We ran hybrid DFT (HSE06) on (Ge_Si + H) near the a-SiO2/a-InGaZnO4 interface (model 2) (2.5 Å deep in a-SiO2, measured from interface 1) (remark: one site in one model; not checked against measurements) and found that its E_B, positive when bound, relative to interstitial H 5.0 Å deep in amorphous SiO2, E_F = E_VBM of amorphous InGaZnO4 is 0.58 eV, its E_b(H) referenced to H interstitial 5.0 Å inside a-SiO2, bound > 0, E_F = midgap of a-InGaZnO4 is 0.58 eV and its binding energy (positive if bound) relative to interstitial H 5.0 Å into the amorphous SiO2, Fermi level at the CBM of amorphous InGaZnO4 is 0.58 eV.